Simulation summary

ZrO<sub>2</sub> with the monoclinic P21/c crystal structure, ε<sub>xx</sub> = ε<sub>yy</sub> = +1% referred to the polar phase's (001) plane, this phase's own lowest-energy orientation
functional: HSE06 on r2SCAN+rVV10 geometries
remark: not checked against measurements
calculated energy band gap: 5.3 eV

wurtzite GaN (space group P63mc), Ag on Ga's site
functional: DFT (r2SCAN)
remark: the spin is unsure
unpaired electron count at charge +1: 3
unpaired electron count at charge 0: 2
unpaired electron count at charge -1: 1
unpaired electron count at charge -2: 0.0
local magnetic moment on the Ag atom in charge state +1, within its PAW sphere: 0.56 Bohr magnetons
local magnetic moment on the Ag atom in charge state 0, within its PAW sphere: 0.42 Bohr magnetons